Calculated properties

Within r²SCAN+U, CuNiFeF$_{6}$ in No. 102 is found to have a net magnetization of 0.34 T.

PuIBrCl in No. 44 was studied in r²SCAN+rVV10, where its net magnetization equals 0.40 T.

Within DFT-r2SCAN, MnPd4In3 in P4/mmm is found to have a net magnetization of 0.38 T and a spin polarization at the Fermi level of -10 %.

Rb$_{4}$Ce$_{3}$SbSe$_{8}$ in No. 166 was studied in r²SCAN+rVV10, where its net magnetization equals 0.023 T.

NaBa$_{5}$Pd$_{2}$ in No. 71 was studied in DFT-r2SCAN, where its net magnetization equals 0.015 T and its spin polarization at the Fermi level equals 6 %.

When GdFeSi (P4/nmm) is measured, the saturation moment per atom is 2.37 μB (PbFCl type). Within DFT-r2SCAN, GdFeSi in No. 129 is found to have a net magnetization of 1.14 T and a spin polarization at the Fermi level of 0.0 %.

Ti$_{13}$Ge$_{3}$ in No. 25 was studied in DFT-r2SCAN, where its net magnetization equals 0.020 T and its spin polarization at the Fermi level equals 3 %.

Experimentally, MnNiRhSn (L2_1 Heusler, Fm-3m) has a saturation moment per atom of 1.01 μB. MnNiRhSn in No. 119 was studied in DFT-r2SCAN, where its net magnetization equals 0.96 T and its spin polarization at the Fermi level equals 15 %.

NiGeAsO6 in P-31c was studied in r²SCAN+U, where its net magnetization equals 0.40 T and its spin polarization at the Fermi level equals -100 %.

Within DFT-r2SCAN, V$_{5}$Mn$_{3}$ in No. 123 is found to have a net magnetization of 0.002 T and a spin polarization at the Fermi level of -13 %.

FePt$_{7}$Cu$_{4}$ in No. 12 was studied in DFT-r2SCAN, where its net magnetization equals 0.33 T and its spin polarization at the Fermi level equals -11 %.

MgAm$_{2}$(BO$_{3}$)$_{2}$ in No. 12 was studied in DFT-r2SCAN, where its net magnetization equals 1.30 T.

Within DFT-r2SCAN, Mn$_{12}$Fe$_{17}$ in No. 217 is found to have a net magnetization of 1.49 T and a spin polarization at the Fermi level of -37 %.

Experiment gives CoTi3S6 (phase not stated) a saturation moment per atom of 0.05 μB (saturation moment, per intercalated metal atom). Within DFT-r2SCAN, CoTi$_{3}$S$_{6}$ in No. 182 is found to have a net magnetization of 0.068 T and a spin polarization at the Fermi level of -94 %.

NiMn$_{2}$O$_{6}$ in No. 162 was studied in r²SCAN+U+rVV10, where its net magnetization equals 0.76 T.

RhPd14Ag in Amm2 was studied in DFT-r2SCAN, where its net magnetization equals 0.33 T and its spin polarization at the Fermi level equals -69 %.

Rh$_{5}$Pt$_{4}$ in No. 139 was studied in DFT-r2SCAN, where its net magnetization equals 0.29 T and its spin polarization at the Fermi level equals 29 %.

Within DFT-r2SCAN, Ni3PdN in Pm-3m is found to have a net magnetization of 0.42 T and a spin polarization at the Fermi level of -67 %.

Within r²SCAN+U, CaPu(PO$_{4}$)$_{2}$ in No. 12 is found to have a net magnetization of 0.29 T.

Mn3Pt4Cu in Pmmm was studied in DFT-r2SCAN, where its net magnetization equals 0.46 T and its spin polarization at the Fermi level equals 37 %.

Within r²SCAN+rVV10, CH$_{6}$O$_{8}$P$_{2}$Pu in No. 14 is found to have a net magnetization of 0.27 T.

Within r²SCAN+U, LiCeSnBr6 in P-31c is found to have a net magnetization of 0.040 T.

Ni$_{3}$RhPt$_{3}$ in No. 148 was studied in DFT-r2SCAN, where its net magnetization equals 0.61 T and its spin polarization at the Fermi level equals -52 %.

In experiments on FeCoNi (Fm-3m), the saturation magnetisation is 1.316 T (polycrystal). FeCoNi in No. 107 was studied in DFT-r2SCAN, where its net magnetization equals 1.92 T and its spin polarization at the Fermi level equals -54 %.

BaEuSiS$_{4}$ in No. 11 was studied in r²SCAN+rVV10, where its net magnetization equals 0.47 T.

Within DFT-r2SCAN, Na$_{3}$Ag$_{4}$F$_{8}$ in No. 12 is found to have a net magnetization of 0.031 T and a spin polarization at the Fermi level of -65 %.

Within DFT-r2SCAN, NbPd$_{5}$Al in No. 123 is found to have a net magnetization of 0.034 T and a spin polarization at the Fermi level of 47 %.

Ba$_{2}$SrSbO$_{6}$ in No. 148 was studied in DFT-r2SCAN, where its net magnetization equals 0.071 T and its spin polarization at the Fermi level equals -100 %.

Within DFT-r2SCAN, Pd$_{14}$CuGe in No. 38 is found to have a net magnetization of 0.13 T and a spin polarization at the Fermi level of -39 %.

Within DFT-r2SCAN, LaNp$_{4}$O$_{12}$ in No. 12 is found to have a net magnetization of 0.28 T and a spin polarization at the Fermi level of 100 %.

Within DFT-r2SCAN, UIrB3 in P63/mmc is found to have a net magnetization of 0.31 T and a spin polarization at the Fermi level of 76 %.

Within DFT-r2SCAN, Fe$_{5}$Ni$_{4}$Cu in No. 2 is found to have a net magnetization of 1.77 T and a spin polarization at the Fermi level of -58 %.